DFT results

Q: What does r²SCAN give for FeRuAl2 (space group P4/mmm)?
A: The fractional change in magnetic moment per fractional change in volume is 1.31 and the bulk modulus under hydrostatic loading is 176 GPa.

Q: What does r²SCAN give for Co2CrGe Heusler alloy?
A: The fractional change in magnetic moment per fractional change in volume is 0.25 and the bulk modulus under hydrostatic loading is 221 GPa.

Task: estimate the r²SCAN result for Gd3AlO (gadolinium aluminum oxide) (space group Pm-3m).
Answer: fractional change in magnetic moment per fractional change in volume 0.08 and bulk modulus under hydrostatic loading 84.3 GPa

Q: What does r²SCAN+U give for Sr2FeMoO6 (strontium iron molybdenum oxide) (space group C2/m)?
A: The fractional change in magnetic moment per fractional change in volume is 0.16 and the bulk modulus under hydrostatic loading is 169 GPa.

Task: estimate the r²SCAN result for V2Pd3 intermetallic (space group I4/mmm).
Answer: fractional change in magnetic moment per fractional change in volume 2.61 and bulk modulus under hydrostatic loading 157 GPa

Task: estimate the r²SCAN result for CoInNbS3 (space group P21/m).
Answer: fractional change in magnetic moment per fractional change in volume 1.03 and bulk modulus under hydrostatic loading 28.8 GPa

Task: estimate the r²SCAN result for Rh2IrPt9 (space group P4/mmm).
Answer: fractional change in magnetic moment per fractional change in volume 19.4 and bulk modulus under hydrostatic loading 274 GPa

Q: What does r²SCAN give for Ce6Mg23As (cerium magnesium arsenide) (space group Fm-3m)?
A: The fractional change in magnetic moment per fractional change in volume is 0.14 and the bulk modulus under hydrostatic loading is 39.8 GPa.

Q: What does r²SCAN give for VCoNiPt intermetallic (space group Pmmm)?
A: The fractional change in magnetic moment per fractional change in volume is 2.29 and the bulk modulus under hydrostatic loading is 207 GPa.

Task: estimate the r²SCAN result for TiCo2Sn2 intermetallic (space group Pmmn).
Answer: fractional change in magnetic moment per fractional change in volume 2.68 and bulk modulus under hydrostatic loading 135 GPa

Task: estimate the r²SCAN result for LaCoCuGe2 (lanthanum cobalt copper germanide) (space group I-4m2).
Answer: fractional change in magnetic moment per fractional change in volume 0.59 and bulk modulus under hydrostatic loading 103 GPa

Q: What does r²SCAN give for TiMnFe4 intermetallic (space group F-43m)?
A: The fractional change in magnetic moment per fractional change in volume is 0.94 and the bulk modulus under hydrostatic loading is 153 GPa.

Q: What does r²SCAN give for L12 PdPt3?
A: The fractional change in magnetic moment per fractional change in volume is 5.32 and the bulk modulus under hydrostatic loading is 246 GPa.

Q: What does r²SCAN give for FePd6Te (iron palladium telluride) (space group P4/mmm)?
A: The fractional change in magnetic moment per fractional change in volume is 0.48 and the bulk modulus under hydrostatic loading is 159 GPa.

Q: What does r²SCAN give for Ho2Mn12P7 (holmium manganese phosphide) (space group P-6) (remark: 4f moments left out)?
A: The fractional change in magnetic moment per fractional change in volume is 1.32 and the bulk modulus under hydrostatic loading is 88.9 GPa.

Q: What does r²SCAN give for Ti6VSb2 (titanium vanadium antimonide) (space group P-62m)?
A: The fractional change in magnetic moment per fractional change in volume is 3.41 and the bulk modulus under hydrostatic loading is 113 GPa.